DFT results

1. amorphous SiO2 with 4.1 OH per nm², band of the bend of CH bonded to two C and Hf (the 4th highest in wavenumber of 5 such; 2 modes per cell) at the reacting site before the step O-H* + O-Hf(C5H5)(NMe2)2* → (O)2Hf(C5H5)(NMe2)* + HNMe2 (earlier: HfCp(NMe2)3 binds at O-H and loses NMe2 as HNMe2), 1.5 nm² cell: r²SCAN+rVV10 (remark: such values missed their lab check in r2SCAN+rVV10; one small patch, and a learned potential made the glass) harmonic frequency ω of the band's lowest-frequency mode 907 1/cm, highest harmonic normal-mode frequency within the band 920 1/cm
2. process HfCl3(OSiH3)(g) + e⁻ → HfCl3(g) + SiH3O⁺(g, rearranged) + 2e⁻: CCSD(T)//ωB97X-D3(BJ) (remark: not checked against measurements) minimum energy thermochemically required for the reaction at 0 K 12.33 eV
3. Hf(NMe2)4 adsorbed on bare AlN(10-10), molecularly adsorbed at 0.59 per nm²: r²SCAN+rVV10 (remark: partly dissociated, with a bond stretched by over 18%) shortest bond from adsorbate Hf to surface N 2.24 Å, shortest bond from adsorbate N to surface Al 1.93 Å, largest Hf-N bond length change upon adsorption 0.468 Å, largest C-N bond length change upon adsorption 0.043 Å, largest C-H bond length change upon adsorption -0.020 Å
4. the gas-phase dissociative ionization e⁻ + SeOCl2 → SeOCl⁺ + Cl + 2 e⁻: CCSD(T)//ωB97X-D3(BJ) (remark: not checked against measurements) minimum energy thermochemically required for the reaction at 0 K 11.60 eV
5. a-InGaZnO4 (low density, 5.24 g/cc), In atom (bonded to 5 O; 2.12 Å from the defect) at an O vacancy (charge +2; the missing O was bonded to 2 In and 1 Zn; nearest metals In at 2.0 Å, In at 2.1 Å, Zn at 2.3 Å, Ga at 3.1 Å and Zn at 3.2 Å): LAK on r²SCAN geometries (remark: such values missed their lab check, which had only other elements; a learned potential made the glass; includes a lasting rearrangement of the glass) quadrupole coupling constant C_Q of ¹¹⁵In 240 MHz
6. amorphous In-Zn mixed oxide with a molar In-to-Zn ratio of 1:1, In atom (bonded to 5 O; to 6 O without the defect; 2.69 Å from the defect) at an O vacancy holding one H (charge +1; as H on metal; the missing O was bonded to 3 In and 1 Zn; nearest metals Zn at 1.9 Å, In at 2.2 Å, In at 2.6 Å, In at 2.7 Å and Zn at 2.7 Å): r2SCAN meta-GGA (remark: such values missed their lab check, which had only other elements; a learned potential made the glass; the sign means little, as η is near 1) quadrupole coupling constant C_Q of ¹¹⁵In 207 MHz, EFG tensor asymmetry 0.94
7. the aqueous cleavage of the Si-Cl bond of Si(OSiH3)2(OH)-Cl (a cluster model of SiO2 with leftover Cl) by water, 3 further explicit waters, in pure water, associative path: LC-ωPBE-D3(BJ)/SMD//B3LYP-D4 (remark: this method missed its lab check) Δ‡G at 25 °C (greatest increase from the reactants or any preceding local minimum) 47.6 kJ/mol, log10 of the reaction rate per bond in 1/s from the Eyring equation for pure water at 25 °C 4.4
8. rutile-type TiO2 with 5 Hf substituted for Ti per 8 formula units, one quasi-random cell, stress-free, space group Imm2, the ideal rutile cell's axes a ≤ b, single domain at 0 K and fixed strain: DFT-LDA (remark: the same calculation in r2SCAN+rVV10 missed its lab check; the cell is polar, so this may be a frozen ferroelectric's response; undoped rutile TiO2 comes out much too soft) mean static dielectric constant ε_0 43.4, static dielectric constant along a 40.7, static relative permittivity along the b axis 40.7, static permittivity parallel to the c axis 49.0
9. surface reaction cyclo[C(CH2CH3)CH2CH2CHCHCH](ads) → cyclo[C(CH2CH3)CH2CHCHCHCH](ads) + H(ads) on Mo(110): rev-vdW-DF2 r(C···H) of the scissile bond in the transition structure 1.49 Å, TS imaginary mode frequency with a frozen slab (absolute value) 886 1/cm, Bader charge on the adsorbate in the transition state (net) -1.18 e, E_ZPE(TS) − E_ZPE(IS) -0.12 eV
10. interstitial O at the coincidence interface of B20 CoSi(001) with TiN(001), Γ = 1/0.77 atoms/nm², 4:9 interface supercell, twisted by 0°, TiN lattice strained -2.4% and -2.4%: RPBE (remark: the same calculation in r2SCAN missed its lab check; an idealized interface, with no sites tried inside the TiN; the interface was relaxed in a higher electronic state; the host has moments that may be an artifact) change in ideal work of separation per segregant atom, Rice-Wang thermodynamic model, segregant on the TiN fracture surface (negative if embrittling) -1.15 eV
11. aqueous conversion of [Mn(HO2)(OH)(H2O)4] (octahedral, sextet, ligand bound by 1 O, protonated at O) to [Mn(H2O2)(OH)2(H2O)3] (octahedral, sextet, ligand bound by 1 OH, protonated at O and coordinated O), balanced by liquid water; ligand, in any protonation state: peroxide: ωB97M-V/SMD//B3LYP-D4 with no outer waters (remark: not checked against measurements) standard free energy change ΔG° at 25 °C 0.2 kJ/mol
12. gaseous Pt(MeCp)(CH3)2I: ωB97X-D3(BJ) electric dipole magnitude 5.50 D
13. a 2-atom Mo cluster on bare GaN(10-10), lowest flat-lying form: r²SCAN+rVV10 shortest Mo-Mo bond length in the cluster 2.16 Å, distance to the nearest surface N atom 1.96 Å, cluster charge by Bader (QTAIM) partitioning 0.96 e, m_s of the cluster (Hirshfeld, net) 0.0 μ_B, metal–support adhesion energy of the whole cluster, with the free cluster held in its adsorbed shape (positive if bound) 4.73 eV
14. clean TiN (100) facet, MoOF4 adsorbed on a full inhibitor layer of acetic acid (bound by AcOH → C2H3O2* + ½ H2; 5.6 per nm²), less one molecule per cell,, at a gas pressure of 10 Pa, in a 1.78 nm² simulation cell: transition-state theory on rev-vdW-DF2//r²SCAN+rVV10 (remark: not checked against measurements; with estimated vibrations) log10 θ_mol,eq (fractional, non-reactive) at 400 °C 0.0
15. hydroxylated α-Al2O3(0001), with 15.3 bridging OH per nm², reaction O-H* + SiH2I2 → O-SiH2I* + HI (first ligand exchange), 1.37 nm² cell: r²SCAN+rVV10 ΔZPE_ads before reaction 0.03 eV, ZPE(separated products) − ZPE(separated reactants) -0.13 eV
16. diamond (carbon), Fe in an interstitial position, neutral defect with 2 unpaired electrons, concentration 1 × 10²⁰ cm⁻³: PBEsol (partly with r²SCAN force constants) + T-matrix and Boltzmann transport (remark: the same calculation in r2SCAN missed its lab check; leaves out scattering by the defect's spin or reorientation; from a small supercell, whose images affect the defect strongly) 300 K lattice thermal conductivity with phonon MFPs boundary-limited to 20 nm 55.0 W m-1 K-1, 300 K lattice thermal conductivity with phonon MFPs boundary-limited to 100 nm 119 W m-1 K-1, 300 K lattice thermal conductivity with phonon MFPs boundary-limited to 1000 nm 190 W m-1 K-1
17. gas-phase ligand-exchange reaction SiHCl3 + SiH2I2 → SiCl3I + SiH3I: PW6B95-D3(BJ)//ωB97X-D3(BJ) (remark: not checked against measurements) molar reaction enthalpy Δ_rH at T = 298 K 8.8 kJ/mol
18. gaseous BOBr, name: bromooxoboron: B2GP-PLYP-D3(BJ)//ωB97X-D3(BJ) (remark: not checked against measurements) IE_v 12.32 eV, ionization energy (adiabatic) 12.16 eV, adiabatic electron affinity (AEA) 0.38 eV, VDE (anion) 2.13 eV
19. vacancy-compensated Ga-doped Pca2₁ Hf0.5Zr0.5O2, Ga on 6.25% of cation sites and vacancies on 1.56% of O sites, +2% biaxial strain relative to the polar phase's (111) plane, lowest-energy orientation for this phase, one Hf15Zr15Ga2O63 SQS cell: DFT-LDA (remark: not checked against measurements) energy difference from the polar Pca2_1 film, E − E_film(Pca2_1) 0.0 meV per formula unit
20. (0001)-oriented GaN with an otherwise H-terminated surface and one Mg in place of the nearest top atom of the same kind that is not bound to the reacting site, reaction CH3* + H* → CH4(g) (recombinative desorption) at two neighbouring top atoms (Ga-CH3 and Ga-H), 0.75 ML H coverage, 1.05 nm² surface cell: HSE06-D3(BJ)//r²SCAN+rVV10 (remark: r2SCAN+rVV10 missed its lab check on barriers; a higher saddle may lie on the way; a lower path may exist; other bonds change too; the surface rearranged as it relaxed) E_a 2.60 eV, reverse barrier from the adsorbed products 2.98 eV
21. bare W(110) slab, reaction HfCp2Cl2 → Hf(C5H5)2Cl* + Cl* (HfCp2Cl2 = dichlorobis(cyclopentadienyl)hafnium) at a full inhibitor layer of acetic acid (bound by AcOH → C2H3O2* + ½ H2; 7.4 per nm²), less one molecule per cell,, A = 1.48 nm² per cell: r²SCAN+rVV10 (remark: not checked against measurements; from a constrained structure, not a true saddle; the inhibitors move aside, over an unknown barrier) E_TS relative to the separated reactants 1.43 eV, E_TS − E_IS, with the adsorbed state as initial state (IS) 1.86 eV
22. indium-doped wurtzite AlN (8.33% of cation sites), (0001) film, biaxial strain ε = 0%, one Al44In4N48 quasirandom cell, lowest-lying unconstrained +P to −P path found, 48 f.u.: HSE06 on r²SCAN+rVV10 geometries (remark: not checked against measurements) ΔE_sw (switching barrier) 89.6 meV per formula unit
23. MoO2Cl2/fluorinated w-ZnO(10-10) (11.9 F nm⁻²), molecularly adsorbed at 0.75 per nm²: rev-vdW-DF2//r²SCAN+rVV10 (remark: not checked against measurements; partly dissociated, with a bond stretched by over 18%; the surface is metastable, as it has a lower form; at best metastable, as a reacted form is lower in r2SCAN+rVV10; a bond of the surface opens) adsorption energy, defined as E(adsorbate/surface) − E(surface) − E(free adsorbate) -0.70 eV
24. glassy In2O3, O atom (bonded to 4 In; 3.18 Å from the defect) at an O vacancy (charge 0; the missing O was bonded to 3 In; nearest metals In at 1.5 Å, In at 2.0 Å, In at 2.3 Å, In at 3.4 Å and In at 3.6 Å): r2SCAN meta-GGA (remark: not checked against measurements; a learned potential made the glass; it may ionize in a larger cell; with the core hole its sign may differ) O 1s binding energy shift without final-state effects, relative to the O average in the defect-free film 0.65 eV, defect-induced initial-state shift in the O 1s binding energy of the same atom 0.13 eV